First-principles data

Within r²SCAN, CaCu4Cd2 in I4/mmm is found to have an average volume per atom of 17 Å³ per atom.
NaC6 in #10 was studied in r²SCAN, where its net magnetization equals 0.0 μ_B/atom.
Fe4ZrY in #216 was studied in PBEsol, where its mean spin polarization of the phonon-limited electrical conductivity equals -1 %, its maximum current spin polarization in any direction (electron–phonon scattering only) equals 1 %, its magnitude of the average transport spin polarization (electron–phonon scattering only) equals 1 % and its ρph(300 K) along the most conductive axis equals 20.06 μΩ·cm.
The (20-1) surface of HgZn4Te5 in P21 was studied in r2SCAN+rVV10, where its surface energy γ equals 0.3 J/m^2.
Within DD-r2SCANH with spin-orbit coupling, Na2W2O7 in Ima2 is found to have a calculated band-gap energy of 4.2 eV.
The (111) surface of W3V in #223 was studied in r²SCAN, where its workfunction equals 4.2 eV.
K4OBr2 in #139 was studied in r2SCAN+rVV10, where its calculated band-gap energy equals 1.3 eV.
The (01-12) surface of SbPo2Te2 in R-3m was studied in r2SCAN+rVV10, where its workfunction equals 4.4 eV.
Within r2SCAN+rVV10, Sn16Te7O40 in #1 is found to have an average volume per atom of 14 Å³ per atom.
Within r²SCAN, Ni2V3SiO in #227 is found to have an incompressibility of 202 GPa.
NbTa2MnS6 in #2 was studied in r²SCAN (remark: the magnetic order is undecided), where its net magnetization equals 0.0 μ_B/atom.
Mo2VTa in #225 (spin-orbit: if heavy) was studied in the Boltzmann equation for a metal (r2SCAN, scaled by Ziman's formula, with PBEsol's spin-orbit correction), where its phonon-limited resistivity at 77 K from the Ziman formula (r2SCAN, including any spin-orbit correction) equals 0.73 μΩ·cm.
BiY2O2 in #64 was studied in r2SCAN+rVV10, where its net magnetization equals 0.0 μ_B/atom.
Within r²SCAN, Nb3NiBiPb3O13 in #144 is found to have a shear modulus of 52 GPa and a tensile modulus of 132 GPa.
Within r2SCAN+rVV10, sulvanite VCu3S4 (temperature: 300, grain: 50) is found to have a lattice thermal conductivity along the c axis at room temperature (BTE, r2SCAN) of 10.85 W m⁻¹ K⁻¹ and a phonon thermal conductivity at 50 nm grain size normalized to the bulk value (r2SCAN with dispersion, 300 K) of 28 %.
NaNbSiO5 in P21/c was studied in HSE06, where its calculated band-gap energy equals 5.0 eV.